Computed values

Within PBE+D3(BJ), trigonal SnSSe [P3m1] is found to have a lattice constant a of 3.755 Å, a lattice constant c of 11.80 Å, a density of 5.292 g/cm³, a mean distance to the nearest neighbour of 2.644 Å and a mean spacing of the layers of 5.902 Å.
A cobalt-for-rhodium substitution in cubic Rh$_{2}$LiAs [Fm$\bar{3}$m] (1 in 16) was studied in GGA-PBEsol, where its lattice constant a equals 5.834 Å, its mean distance from the doped site to its 8 nearest neighbours equals 2.474 Å and its change in volume per atom equals -0.868 %.
Within PBE+D3(BJ), BiVC2 [P3m1] is found to have a lattice constant a of 3.464 Å, a lattice constant c of 11.79 Å, a density of 7.696 g/cm³, a mean distance to the nearest neighbour of 2.103 Å and a mean spacing of the layers of 11.79 Å.
A platinum-for-cobalt substitution in cubic CoMn [Pm$\bar{3}$m] (1 in 16) was studied in r²SCAN, where its lattice constant a equals 2.863 Å, its mean distance from the doped site to its 8 nearest neighbours equals 2.552 Å and its change in volume per atom equals 2.127 %.
A tin-for-aluminum substitution in monoclinic AlGaB$_{4}$N$_{6}$ [Cm] (1 in 6) was studied in r²SCAN, where its lattice constant a equals 10.33 Å, its lattice constant b equals 2.744 Å, its lattice constant c equals 6.751 Å, its mean distance from the doped site to its 4 nearest neighbours equals 2.008 Å and its change in volume per atom equals 1.867 %.
Within GGA-PBE, ZnAl6SnN8 [Pm] is found to have a lattice constant a of 5.167 Å, a lattice constant b of 6.373 Å and a lattice constant c of 5.541 Å.
Within GGA-PBE, tetragonal Al$_{4}$Ni$_{3}$Pt [P4/mmm] is found to have a lattice constant a of 5.896 Å and a lattice constant c of 2.945 Å.
Within GGA-PBEsol, rhombohedral tin monotelluride [R$\bar{3}$m] (under +0.75% of biaxial strain in the (0001) plane) is found to have a lattice constant a of 4.481 Å and a lattice constant c of 10.76 Å.
Within GGA-PBE, trigonal NiCuTe$_{2}$ [P$\bar{3}$m1] is found to have a lattice constant a of 4.137 Å, a lattice constant c of 5.325 Å, a density of 7.943 g/cm³, a mean distance to the nearest neighbour of 2.680 Å and a shortest distance between two atoms of 2.662 Å.
Within r²SCAN, SnSi2 [C2/m] is found to have a lattice constant a of 17.80 Å, a lattice constant b of 4.018 Å, a lattice constant c of 8.328 Å and a β of the conventional cell of 103.1 °.
Within GGA-PBE, a chromium-for-manganese substitution (site 1 of 2) in triclinic Al$_{11}$Mn$_{4}$ (1 in 8) is found to have a lattice constant a of 5.019 Å, a lattice constant b of 5.072 Å, a lattice constant c of 8.801 Å, a mean distance from the doped site to its 10 nearest neighbours of 2.632 Å and a change in volume per atom of 0.760 %.
cubic titanium(IV) oxide [Fd$\bar{3}$m] was studied in GGA-PBE, where its lattice constant a equals 8.404 Å.
trigonal ordered AlSe$_{0.75}$S$_{0.25}$ [P3m1] was studied in r2SCAN+D3(BJ), where its lattice constant a equals 3.696 Å and its lattice constant c equals 16.29 Å.
Within rVV10, an aluminum-for-germanium substitution (next to 2 S and 1 Se) in monoclinic ordered GeS$_{0.5}$Se$_{0.5}$ [P2$_{1}$/m] (1 in 16) is found to have a lattice constant a of 4.551 Å, a lattice constant b of 3.814 Å, a lattice constant c of 10.81 Å, a mean distance from the doped site to its 3 nearest neighbours of 2.427 Å and a change in volume per atom of -0.634 %.
Within r2SCAN+D3(BJ), a tantalum-for-molybdenum substitution in hexagonal MoTiSe$_{4}$ [P$\bar{6}$m2] (1 in 4) is found to have a lattice constant a of 3.413 Å, a lattice constant c of 12.76 Å, a mean distance from the doped site to its 6 nearest neighbours of 2.574 Å and a change in volume per atom of 1.016 %.
orthorhombic TiZrGe$_{2}$O$_{8}$ [Immm] was studied in GGA-PBE, where its lattice constant a equals 6.005 Å, its lattice constant b equals 6.533 Å and its lattice constant c equals 6.653 Å.